DFT results

dissociative electron ionisation of an isolated CClI<sub>3</sub> molecule giving neutral CClI<sub>2</sub>, I⁺ and 2 outgoing electrons was studied in r2SCAN-D4//ωB97X-D3(BJ), where its thermochemical threshold energy at 0 K equals 11.74 eV.
Within B2GP-PLYP-D3(BJ)//ωB97X-D3(BJ), the gas-phase dissociative electron attachment e⁻ + WH4 → WH3 + H⁻ (remark: not checked against measurements) is found to have a thermochemical threshold energy at 0 K of 2.38 eV.
the gas-phase dissociative electron attachment e⁻ + SnCp2 → SnCp⁻ (rearranged) + Cp was studied in B2GP-PLYP-D3(BJ)//ωB97X-D3(BJ) (remark: not checked against measurements), where its thermochemical threshold energy at 0 K equals 2.11 eV.
the reaction (CF<sub>3</sub>)<sub>2</sub>CHOH(g) + e⁻ → CF<sub>3</sub>CH(CF<sub>2</sub>)OH⁺(g) + F(g) + 2e⁻ (parent molecule: hexafluoroisopropanol) was studied in B2GP-PLYP-D3(BJ)//ωB97X-D3(BJ) (remark: this method's mean absolute error is over its lab check's limit), where its thermochemical threshold energy at 0 K equals 13.58 eV.
Within r2SCAN-D4//ωB97X-D3(BJ), the reaction HfCl<sub>2</sub>(NH<sub>3</sub>)(g) + e⁻ → HfCl(NH<sub>3</sub>)⁺(g) + Cl(g) + 2e⁻ (remark: not checked against measurements) is found to have a thermochemical threshold energy at 0 K of 10.90 eV.
the gas-phase dissociative ionization e⁻ + SiMe2Et → SiMe2 + C2H5⁺ + 2 e⁻ was studied in CCSD(T)//ωB97X-D3(BJ) (remark: not checked against measurements), where its thermochemical threshold energy at 0 K equals 10.58 eV.
the gas-phase dissociative ionization e⁻ + BMe(NMe2) → B(NMe2)⁺ + CH3 + 2 e⁻ was studied in PBE0-D3(BJ)//ωB97X-D3(BJ) (remark: not checked against measurements), where its thermochemical threshold energy at 0 K equals 11.31 eV.
Within PBE0-D3(BJ)//ωB97X-D3(BJ), the reaction GeHI<sub>2</sub>(g) + e⁻ → GeI<sub>2</sub>⁺(g) + H(g) + 2e⁻ (remark: not checked against measurements) is found to have a thermochemical threshold energy at 0 K of 10.34 eV.
Within PBE0-D3(BJ)//ωB97X-D3(BJ), the reaction GaF<sub>2</sub>Cl(g) + e⁻ → GaF<sub>2</sub>⁺(g) + Cl(g) + 2e⁻ (remark: not checked against measurements) is found to have a thermochemical threshold energy at 0 K of 13.35 eV.
the gas-phase ion-pair formation e⁻ + GaMe2(NMe2) → GaMe2⁺ + NMe2⁻ + e⁻ was studied in PBE0-D3(BJ)//ωB97X-D3(BJ) (remark: not checked against measurements), where its thermochemical threshold energy at 0 K equals 8.78 eV.
Within r2SCAN-D4//ωB97X-D3(BJ), the gas-phase dissociative ionization e⁻ + Ni(dmamp)2 → Ni(dmamp) + dmamp⁺ (rearranged) + 2 e⁻ (dmamp: 1-dimethylamino-2-methyl-2-propoxo) (remark: not checked against measurements) is found to have a thermochemical threshold energy at 0 K of 9.55 eV.
the gas-phase dissociative electron attachment e⁻ + Ti(NH2)3(NMe2) → Ti(NH2)3⁻ + NMe2 was studied in r2SCAN-D4//ωB97X-D3(BJ) (remark: not checked against measurements; a ground state's spin is unsure), where its thermochemical threshold energy at 0 K equals 3.33 eV.
the gas-phase dissociative ionization e⁻ + PMe2(OtBu) → PMe2⁺ + OtBu + 2 e⁻ was studied in B2GP-PLYP-D3(BJ)//ωB97X-D3(BJ) (remark: not checked against measurements), where its thermochemical threshold energy at 0 K equals 11.58 eV.
the gas-phase dissociative ionization e⁻ + AlMe3 → AlMe2⁺ + CH3 + 2 e⁻ was studied in ωB97M-V//ωB97X-D3(BJ) (remark: not checked against measurements), where its thermochemical threshold energy at 0 K equals 9.62 eV.
Within r2SCAN-D4//ωB97X-D3(BJ), the dissociative attachment process e + IrS<sub>2</sub> → S⁻ + IrS in the gas phase (remark: not checked against measurements) is found to have a thermochemical threshold energy at 0 K of 2.30 eV.
the reaction OsO<sub>3</sub>F(g) + e⁻ → OsO<sub>3</sub>⁺(g) + F(g) + 2e⁻ was studied in ωB97M-V//ωB97X-D3(BJ) (remark: not checked against measurements), where its thermochemical threshold energy at 0 K equals 13.95 eV.